{"formula": "free-standing 2H-MoS2 monolayer with Mg at the Mo site", "xc": "rev-vdW-DF2", "remark": "such values missed their lab check", "trap level E_t − E_v (0/+) [eV]": 0.00, "trap depth E_c − E_t (0/+) [eV]": 1.73, "(+1/0) transition level referenced to vacuum [eV]": -6.16, "trap level E_t − E_v (-/0) [eV]": 0.93, "trap depth E_c − E_t (-/0) [eV]": 0.80, "(0/-1) transition level referenced to vacuum [eV]": -5.23}
{"formula": "amorphous InGaZnO4 of low density (5.53 g/cm³)", "case": "In atom (bonded to 5 O; 3.89 Å from the defect) at an O vacancy (charge 0; the missing O was bonded to 1 In, 1 Ga and 1 Zn; nearest metals Ga at 1.5 Å, Zn at 1.7 Å, In at 2.1 Å, Ga at 2.8 Å and Ga at 3.3 Å)", "xc": "DFT (r2SCAN)", "remark": "not checked against measurements; a learned potential made the glass; with the core hole its sign may differ", "In 1s binding energy shift in the initial-state approximation, relative to the In mean in the pristine film [eV]": -0.04, "In 1s binding energy shift without final-state effects, relative to the same atom in the absence of the defect [eV]": 0.07}
{"formula": "Ga-adatom-stabilized clean GaN(0001)-(2×2) surface", "case": "reaction C3H8(g) → CH(CH3)2* + H* (dissociative adsorption; CH(CH3)2 goes to the Ga rest atom and H to the Ga adatom) at an adatom and the nearest rest atom (bare Ga and bare Ga), lateral cell area of 1.05 nm²", "xc": "transition-state theory on rev-vdW-DF2//r2SCAN+rVV10", "remark": "r2SCAN+rVV10 missed its lab check on barriers", "log₁₀ of the rate of crossing the barrier from the gas, per free site, in s⁻¹, at p = 1 Torr and T = 700 °C": -4.0, "log₁₀ of the rate of crossing the barrier from the gas, per free site, in s⁻¹, at p = 1 Torr and T = 900 °C": -2.9, "log₁₀ of the rate of crossing the barrier from the gas, per free site, in s⁻¹, at p = 1 Torr and T = 1100 °C": -2.1, "log10 k (s⁻¹) for barrier crossing from the adsorbed state, 700 °C": 5.2}
{"formula": "SiH2N(CH3)2 adsorbed on Si-terminated CoSi2(111)", "xc": "optB88-vdW//rev-vdW-DF2", "remark": "the same calculation in rev-vdW-DF2 missed its lab check", "formation energy relative to CH4(g), NH3(g), SiH4(g) and H2(g) [eV]": -0.10}
{"formula": "amorphous In-Ga-Zn oxide (In:Ga:Zn = 1:1:2)", "case": "In atom (neighbours O at 2.11, 2.12, 2.13, 2.16 and 2.21 Å; nearest metal Zn at 3.06 Å; 3.95 Å from the defect) at an O vacancy (charge +1; the missing O was bonded to 1 In and 2 Zn; nearest metals Zn at 1.7 Å, Zn at 2.2 Å, In at 2.2 Å, Zn at 2.8 Å and In at 3.2 Å)", "xc": "LAK on r2SCAN geometries", "remark": "a learned potential made the glass; it may ionize in a larger cell; this form is never the stable one in HSE06", "s-projected atomic spin population (PAW sphere) [electrons]": 0.003, "p component of the local spin magnetization in the PAW sphere [electrons]": 0.000, "n_d↑ − n_d↓ in the atom's PAW sphere [electrons]": 0.001}
{"formula": "polar orthorhombic (Pca21) ZrO2 with Y on 6.25% of the cation sites and compensating vacancies on 1.56% of the O sites", "case": "(111) film at +1% biaxial strain, one quasi-random Zr30Y2O63 cell, uniform polarization reversal with oxygen crossing the cation planes, through Pbcm", "xc": "DFT (LDA)", "remark": "the same calculation in r2SCAN+rVV10 missed its lab check; real films switch at far lower fields", "forward-switching intrinsic E_c, from the steepest gradient of the energy–polarization path [MV/cm]": 17.5, "intrinsic coercive field for backward switching, from the steepest slope of the energy path [MV/cm]": 16.4}
{"formula": "a shorted capacitor of polar (Pca21) Hf0.5Zr0.5O2 (001) between W(110) electrodes", "case": "8 cation planes thick, ordered alloy, bcc W strained to fit the film, abrupt single-domain model, polarization counted from cubic fluorite, with Ta in place of all the outermost cations and 1/2 O added for each outermost cation at its top interface, polarized toward the top interface, at the interface that the polarization points toward", "xc": "r2SCAN+rVV10", "remark": "not checked against measurements", "film–electrode spacing, measured from the outermost cations to the first electrode plane [Å]": 2.56, "vertical buckling in the electrode's terminating layer at the interface [Å]": 0.38, "electrode Bader charge (half nearest the interface) [e/nm²]": 2.88, "average Bader charge of the film's outermost O atoms [e]": -1.21, "maximum protrusion of film oxygen beyond the film's outermost cations [Å]": 1.00}
{"formula": "gas-phase Ru(CO)(PF3)⁺ production via e⁻ + Ru(CO)2(PF3) → Ru(CO)(PF3)⁺ + CO + 2e⁻", "xc": "B2GP-PLYP-D3(BJ)//ωB97X-D3(BJ)", "remark": "not checked against measurements", "E_th (thermochemical, 0 K) [eV]": 9.43}
{"formula": "wurtzite Al0.83Sc0.17N doped with 4.17% Y on the cation sites", "case": "zero stress, single Al38Sc8Y2N48 SQS, homogeneous polarization switching via the nonpolar h-BN-like phase", "xc": "DFT-PBEsol", "remark": "not checked against measurements", "switching barrier E_b [meV per formula unit]": 122.1, "energy difference between the reversed and initial states at fixed dopant positions [meV per formula unit]": 0.8}
{"formula": "non-crystalline In–Ga–Zn oxide with [In]:[Ga]:[Zn] = 1:2:1", "case": "O atom (bonded to 2 In and 1 Ga; to 1 In and 2 Ga without the defect; 1.98 Å from the defect) at an O vacancy (charge +2; the missing O was bonded to 1 In and 2 Ga; nearest metals In at 1.8 Å, Ga at 1.9 Å, Ga at 2.2 Å, Ga at 3.5 Å and Zn at 3.7 Å)", "xc": "DFT (r2SCAN)", "remark": "such values missed their lab check; a learned potential made the glass; includes a lasting rearrangement of the glass", "¹⁷O NMR quadrupolar coupling parameter C_Q [MHz]": 6.08, "asymmetry parameter of the nuclear quadrupole interaction": 0.30}
{"formula": "Ir-Ir contact between fcc (001) faces with interfacial O at 3.4 at/nm²", "case": "bottom-to-top order, close-packed directions parallel", "xc": "DFT (r2SCAN)", "remark": "an idealized interface", "oxygen net Bader charge per unit area [e/nm²]": -2.9}
{"formula": "In1 Li2 Pt1", "sg": "F-43m", "case": "no grain boundaries, completely diffuse surface scattering, orientation average", "xc": "PBEsol + a Boltzmann size-effect model", "remark": "not checked against measurements; its bulk resistivity comes from a calculation that missed its lab check", "ρ(295 K) of a square wire, w = h = 5 nm [μΩ·cm]": 26.6, "ρ(295 K) of a square wire, w = h = 10 nm [μΩ·cm]": 17.6, "ρ(295 K) of a square wire, w = h = 20 nm [μΩ·cm]": 12.9, "ρ(295 K) of a square wire, w = h = 50 nm [μΩ·cm]": 10.3}
{"formula": "Rh_2 adsorbed on pristine β-Si3N4(0001)", "case": "best structure from the search, no reaction with the substrate", "xc": "HSE06+D3(BJ)//r2SCAN+rVV10", "remark": "the same calculation in r2SCAN+rVV10 missed its lab check; the surface is metastable, as it has a lower form", "E_b/n relative to isolated adatoms (positive = attractive) [eV]": 0.07, "ΔE for detaching one adatom to infinite separation on the surface [eV]": 0.15, "cluster binding energy per atom with respect to atoms in vacuum (> 0 if bound) [eV]": 4.69}
{"formula": "ZrOs2", "sg": "P63/mmc", "case": "r2SCAN structure", "xc": "r2SCAN + Boltzmann transport with a constant mean free path", "remark": "this method missed its lab check; the bands' parts of the mean Hall coefficient nearly cancel, so unequal scattering could change even its sign", "ordinary R_H at 295 K (H ∥ a, low-field limit, negative if electron-like) [×10⁻¹⁰ m³/C]": 0.023, "ordinary Hall coefficient R_0 in the low-field limit (T = 295 K, H ∥ c, negative for electrons) [×10⁻¹⁰ m³/C]": -4.71, "ordinary Hall effect (OHE) coefficient averaged over orientations at 295 K (weak field, negative for electrons) [×10⁻¹⁰ m³/C]": -1.55}
{"formula": "MgO", "sg": "Fm-3m", "case": "interstitial Li, charge +1, no free-carrier scattering, 1e20 defects/cm³, 300 K, relaxation-time approximation", "xc": "PBEsol (partly with r2SCAN force constants) + T-matrix and Boltzmann transport", "remark": "the same calculation in r2SCAN missed its lab check on dopants that give free carriers; the defect's scattering is probably a little low", "frequency at which the cumulative κ_L reaches 50% of its total [THz]": 5.5, "phonon mean free path (MFP) at which cumulative κ reaches 50% of the total [nm]": 34}
{"formula": "polar Pca2₁ phase of HfO2 with 3.12 cat.% V and N on 1.56% of anion sites", "case": "zero external stress, one Hf31VO63N SQS supercell, one domain, index 1 for the long axis and 3 for the polar axis, pointing along P relative to fluorite", "xc": "DFT (r2SCAN)", "remark": "not checked against measurements", "piezoelectric coefficient d33 [pm/V]": -1.5, "piezoelectric coefficient d31 [pm/V]": -5.9, "piezoelectric coefficient d32 [pm/V]": -1.9, "piezoelectric coefficient d15 [pm/V]": -5.1, "piezoelectric coefficient d24 [pm/V]": 6.4, "effective piezoelectric coefficient d33,f of a clamped film along c [pm/V]": -3.54}
{"formula": "gas-phase reaction MoH2Cp2 → MoCp2 + H2", "xc": "PBE0-D3(BJ)//ωB97M-V", "remark": "the same calculation in ωB97M-V missed its lab check on main-group barriers; a bond opens before this saddle, over an unknown barrier; the products need a change of spin", "enthalpy of activation at 298 K for a single step [kJ mol⁻¹]": 151.0}
{"formula": "methyl-terminated amorphous SiO2 with residual OH (2.8 Si-CH3 and 1.4 OH per nm²), a model of SiOCH", "case": "tetrakis(ethylmethylamido)hafnium adsorbed, slab cell with a surface area of 1.45 nm²", "xc": "HSE06-D3(BJ)//r2SCAN+rVV10", "remark": "not checked against measurements; one patch of a glass that a learned potential made; the slab may have a lower form", "non-dissociative adsorption energy (negative if bound) [eV]": -1.19}
{"formula": "gaseous SiH2(nBu)", "case": "name: butyldihydridosilicon", "xc": "binary-encounter-Bethe (BEB) theory on Hartree-Fock orbitals with an ωB97M-V threshold", "remark": "not checked against measurements", "total cross section for ionization by electron impact at 50 eV [Å²]": 14.2, "total cross section for ionization by electron impact at 70 eV [Å²]": 14.8, "total cross section for ionization by electron impact at 100 eV [Å²]": 14.2, "total cross section for ionization by electron impact at 200 eV [Å²]": 11.0, "total cross section for ionization by electron impact at 500 eV [Å²]": 6.31, "total cross section for ionization by electron impact at 1000 eV [Å²]": 3.79}
{"formula": "platinum", "sg": "Fm-3m", "case": "coherent twin interface on the (111) plane, ε_∥ = −2% (biaxial, in-plane, tension positive)", "xc": "PBEsol on r2SCAN geometries", "remark": "not checked against measurements", "fault energy per unit area [mJ/m²]": 114}
{"formula": "elementary step TiCl2* → TiCl* + Cl* on the Al-terminated (110) surface of γ-TiAl", "xc": "r2SCAN+rVV10//rev-vdW-DF2", "remark": "the same calculation in rev-vdW-DF2 missed its lab check; the energy of spin polarization is rev-vdW-DF2's; the slab's lower magnetic state isn't used", "activation energy from the adsorbed reactant [eV]": 1.02}
{"formula": "γ-InSe", "sg": "R3m", "case": "N on Se's site, on the 3a site with 3 In neighbours at a mean 2.65 Å", "xc": "hybrid DFT (HSE06)", "remark": "not checked against measurements", "PL FWHM (300 K, electron capture, initial charge 0) [eV]": 0.23}
{"formula": "tantalum disilicide", "sg": "P6222", "case": "Mg-for-Ta substitution (MgTa), Δμ_i ≤ 0 and vacancy E_f ≥ 0 as the only bounds on the rich limits, no limits from other compounds", "xc": "RPBE on r2SCAN geometries", "remark": "not checked against measurements", "heat of solution of bulk magnesium at the Ta-rich limit [eV]": 2.53, "heat of solution of bulk magnesium at the Si-rich limit [eV]": 1.20}
{"formula": "B- and P-doped silica glass with B:P:Si = 3:2:14 (simulated as Si28B6P4O75)", "case": "one Xe atom, at the bottleneck of one simulation cell, in a ring of 7 Si, 1 B, 3 P and 11 O atoms, centered 2.22 Å from the nearest atom of the unperturbed glass, shortest contact Xe–O 2.84 Å", "xc": "PBE0-D3(BJ) on r2SCAN+rVV10 geometries", "remark": "not checked against measurements; the glass is a bond-switching model", "permeation activation energy E_P (maximum along the most favorable pathway through the glass, measured from the free gas) [eV]": 1.56, "diffusion barrier (highest point on the lowest-barrier path through the glass, relative to the lowest-energy site) [eV]": 1.68}